Calculated properties

Compound & Symmetry & Case & Functional & Remark & Specific surface energy [J/m2] \\
\hline
BaAuBi & #216 & (210) surface plane & PBE & perhaps lowered by a distortion & 0.38 \\
LuTaOs2 & Fm-3m & (331) surface & r2SCAN & - & 2.75 \\
RbPd2 & Fd-3m & (111) surface & r²SCAN+rVV10 & - & 0.74 \\
ε-Ag$_{3}$Sn & - & (010) surface plane & r2SCAN & - & 0.71 \\
LaScAu & Pnma & (101) surface & r2SCAN & - & 0.96 \\
Zr$_{2}$Ni & #63 & (111) surface plane, without spin polarization & r2SCAN & - & 1.70 \\
Li$_{4}$Lu$_{5}$Po$_{6}$Te$_{4}$ & #164 & (0001) surface plane & r²SCAN+rVV10 & - & 0.16 \\
Mg$_{2}$Pb & #225 & (110) surface plane & PBE & - & 0.48 \\
TiAlB$_{4}$ & #191 & (0001) surface plane & r2SCAN & - & 1.41 \\
Ba$_{2}$Ru$_{3}$ZnP$_{4}$ & #132 & (001) surface plane, alternative slab cut & r²SCAN+rVV10 & - & 1.09 \\
KCoO$_{2}$ & #129 & (001) surface plane & r²SCAN+rVV10 & - & 0.33 \\
KAcTe$_{2}$ & #225 & (110) surface plane & r²SCAN+rVV10 & - & 0.45 \\
Heusler ScAu$_{2}$In & - & (100) surface plane & r²SCAN+rVV10 & - & 1.61 \\
perovskite-type LuRh$_{3}$B & - & (100) surface plane & PBE & - & 2.06 \\
Au$_{2}$ZrAl & #225 & (311) surface plane & r2SCAN & perhaps lowered by a distortion & 1.33 \\
GeNbS$_{2}$ & #187 & (10$\bar{1}$2) surface plane & r2SCAN & perhaps lowered by a distortion & 0.22 \\
CdBr & #139 & (105) surface plane & r²SCAN+rVV10 & perhaps lowered by a distortion & 0.22 \\
BaNiPb$_{3}$ & #107 & (001) surface plane, without spin polarization & r²SCAN+rVV10 & - & 0.78 \\
ScF$_{3}$ & #221 & (110) surface plane & r²SCAN+rVV10 & - & 0.90 \\
Rb$_{2}$Ta$_{3}$SnSb$_{4}$ & #166 & (0001) surface plane & r²SCAN+rVV10 & - & 0.18 \\
ThGa & I41/amd & (001) surface & PBE & - & 0.91 \\
Ce$_{4}$B$_{2}$C$_{3}$N & #38 & (001) surface plane & r²SCAN+rVV10 & - & 1.05 \\
TaAs & #109 & (103) surface plane & r2SCAN & - & 1.86 \\
W$_{2}$C & #162 & (11$\bar{2}$1) surface plane & r2SCAN & - & 2.52 \\
LaWN$_{3}$ & #33 & (100) surface plane & r²SCAN+rVV10 & - & 1.81 \\
ScSiTe & Cmcm & (010) surface & PBE & - & 0.01 \\
PrNiHgH2 & P63/mmc & (11-23) surface, no spin & r2SCAN & - & 0.96 \\
Ta2HgC & P63/mmc & (0001) surface & r²SCAN+rVV10 & - & 2.05 \\
hexagonal NiSe & #194 & (11$\bar{2}$0) surface plane & r2SCAN & - & 0.72 \\
Ti$_{4}$Re$_{3}$HgBi & #107 & (001) surface plane & r²SCAN+rVV10 & - & 0.33 \\
AlMo6S8 & P1 & (001) surface & r2SCAN & - & 0.44 \\
CsCu4S3 & P4/mmm & (102) surface & PBE & - & 0.13 \\